near-interface N_O plus F in an a-SiO$_{2}$/a-InGaZnO$_{4}$ stack, 6.5 Å into the amorphous InGaZnO4 from interface 1 by TASK (remark: one site in one model; a metastable level in HSE06; the glass itself may hold the carrier; includes a wider rearrangement of the stack; an unsure charge correction; the same calculation in HSE06 missed its lab check) → (+3/+2) charge transition level above the VBM of amorphous InGaZnO$_{4}$ 1.88 eV